Computed values

At the HSE06 level, Si substituting for C in boron carbide (Cm) (on the 2a site with 6 B neighbours at a mean 1.74 Å) shows a nearest-neighbour Si–B distance, charge state 0 of 1.82 angstrom and a Si dopant offset from the lattice site at q = 0 of 0.19 angstrom.